Y4AgS2 (Cmcm) was studied in r²SCAN, where its unscreened plasma energy of free electrons equals 2.18 eV, its least unscreened plasma energy over polarisations equals 1.61 eV, its lowest plasmon equals 12.74 eV, its sunlight absorbed by an opaque piece equals 51 %, its daylight through a 10 nm film equals 46 % and its width of hyperbolic range equals 0.00 eV.
Within r²SCAN, orthorhombic scandium iridium selenide Sc7Ir2Se2 (Imm2) is found to have a unscreened plasma energy of free electrons of 1.38 eV, a least unscreened plasma energy over polarisations of 0.66 eV, a lowest plasmon of 15.82 eV, a sunlight absorbed by an opaque piece of 52 %, a daylight through a 10 nm film of 40 % and a width of hyperbolic range of 0.00 eV.
Within r²SCAN, tetragonal magnesium niobium ruthenium boride MgNb2Ru5B2 (P4/mbm) is found to have a unscreened plasma energy of free electrons of 3.75 eV, a least unscreened plasma energy over polarisations of 2.62 eV, a lowest plasmon of 23.52 eV, a sunlight absorbed by an opaque piece of 44 %, a daylight through a 10 nm film of 14 % and a width of hyperbolic range of 0.00 eV.
Fe5Ir (P4/mmm) was studied in r²SCAN, where its unscreened plasma energy of free electrons equals 5.35 eV, its least unscreened plasma energy over polarisations equals 5.04 eV, its sunlight absorbed by an opaque piece equals 40 %, its daylight through a 10 nm film equals 22 % and its mean interband ε2 from 800 to 2500 nm equals 34.
CaMg2Ag2Sn2 (R-3m) was studied in r²SCAN, where its unscreened plasma energy of free electrons equals 4.07 eV, its least unscreened plasma energy over polarisations equals 3.61 eV, its lowest plasmon equals 11.40 eV, its sunlight absorbed by an opaque piece equals 50 %, its daylight through a 10 nm film equals 23 % and its width of hyperbolic range equals 0.00 eV.
Within r²SCAN, monoclinic Ag2AuZnGa intermetallic (P21/m) is found to have a unscreened plasma energy of free electrons of 6.80 eV, a least unscreened plasma energy over polarisations of 5.96 eV, a lowest plasmon of 10.69 eV, a plasmonic quality −ε1/ε2 at 633 nm of 0.67, a sunlight absorbed by an opaque piece of 24 % and a daylight through a 10 nm film of 20 %.
CaY3Se4 (Cmmm) was studied in r²SCAN, where its unscreened plasma energy of free electrons equals 4.92 eV, its least unscreened plasma energy over polarisations equals 4.60 eV, its lowest plasmon equals 2.39 eV, its width of clear window above plasmon equals 1.09 eV, its plasmonic quality −ε1/ε2 at 633 nm equals 1.6 and its sunlight absorbed by an opaque piece equals 38 %.
Within r²SCAN, tetragonal strontium silver indium sulfide SrAg2InS4 (I-42m) is found to have a unscreened plasma energy of free electrons of 2.52 eV, a least unscreened plasma energy over polarisations of 0.52 eV, a lowest plasmon of 1.14 eV, an interband onset of 0.57 eV, a width of clear window above plasmon of 0.00 eV and a sunlight absorbed by an opaque piece of 76 %.
Within r²SCAN, monoclinic CuAg2Zn8 intermetallic (C2/m) is found to have a unscreened plasma energy of free electrons of 8.24 eV, a least unscreened plasma energy over polarisations of 7.41 eV, a lowest plasmon of 11.32 eV, a plasmonic quality −ε1/ε2 at 633 nm of 1.1, a sunlight absorbed by an opaque piece of 20 % and a daylight through a 10 nm film of 17 %.
CsMo3S3 (P63/m) was studied in r²SCAN, where its unscreened plasma energy of free electrons equals 1.74 eV, its least unscreened plasma energy over polarisations equals 0.00 eV, its lowest plasmon equals 0.84 eV, its interband onset equals 2.14 eV, its width of clear window above plasmon equals 1.30 eV and its sunlight absorbed by an opaque piece equals 67 %.
Au3GaSb (P21/m) was studied in r²SCAN, where its unscreened plasma energy of free electrons equals 5.36 eV, its least unscreened plasma energy over polarisations equals 3.59 eV, its lowest plasmon equals 11.49 eV, its plasmonic quality −ε1/ε2 at 633 nm equals 0.37, its sunlight absorbed by an opaque piece equals 32 % and its daylight through a 10 nm film equals 24 %.
hexagonal ytterbium nickel phosphide Yb2Ni12P7 (P-6) was studied in r²SCAN, where its unscreened plasma energy of free electrons equals 2.26 eV, its least unscreened plasma energy over polarisations equals 1.76 eV, its lowest plasmon equals 19.51 eV, its plasmonic quality −ε1/ε2 at 633 nm equals 0.15, its sunlight absorbed by an opaque piece equals 45 % and its daylight through a 10 nm film equals 33 %.